Simulation summary

Crystal, Symmetry, System, Theory, Remark, Result
scheelite-type BaMoO₄, I4₁/a, chlorine dopant on an oxygen site (Cl(O)), r²SCAN with HSE06 band edges, -, (+1/0) charge transition level above the VBM 3.64 eV; (+1/0) charge transition level below the CBM 1.95 eV
GaAs, -, copper–vacancy defect pair (Cu(Ga)–V(As)), r²SCAN, the host may rearrange around Cu_Ga–v_As(-3), metastable (-2/-3) charge transition level above the VBM 1.05 eV
Zn2SnSiP4, I-4, "(110) surface, ending in ZnSnP2 over P, from the bulk band edges", HSE, -, electron affinity χ 3.71 eV
BaMnB₂O₅, P2₁/c, -, r²SCAN+U, -, calculated electronic band gap 3.24 eV
LaAgOTe, P4/nmm, self-trapped hole, r²SCAN, no self-trapped carrier was found, self-trapping energy E_ST 0.00 eV
FeP₃O₁₁, C2/c, "(111̄) slab, outermost layer O, subsurface half a plane of O, O, P, half a plane of O, O, O and P, from the bulk band edges", r²SCAN+U, -, electron affinity χ 7.04 eV
monoclinic HfO₂, P2₁/c, tin–strontium defect pair (Sn(Hf)–Sr(Hf)), PBE0, -, "E_bind (Sn(Hf)[0] + Sr(Hf)[-2] → (Sn(Hf)-Sr(Hf))[-2], > 0 is attractive) 0.21 eV"
CsCl-type RuAl, -, "(111) slab, outermost layer half a plane of Ru, subsurface Al", r²SCAN, -, outward displacement of the outermost Ru atoms relative to the slab centre -0.45 Å
InSb2Se3, P-3m1, "(0001) surface, ending in Se over In", r²SCAN+rVV10, -, work function φ 5.25 eV
HgCd₇Te₈, F4̄3m, "tellurium-on-cadmium antisite (Te(Cd)), 24g site at (0.0, 0.25, 0.25)", HSE, further charges may be stable, (+2/+1) charge transition level above the VBM 0.29 eV; (+2/+1) charge transition level below the CBM 0.99 eV; (+1/0) charge transition level above the VBM 0.41 eV; (+1/0) charge transition level below the CBM 0.87 eV
SrIr₂As₂, I4/mmm, "(001) slab, outermost layer half a plane of Sr, subsurface As", r²SCAN, -, average surface stress (f_xx + f_yy)/2 (positive in tension) 0.6 N/m
Pr3Au3Bi4, I-43d, "Au and Bi on each other's sites, charge: 0", r²SCAN+rVV10, -, ΔE for site exchange of a nearby atom pair 3.32 eV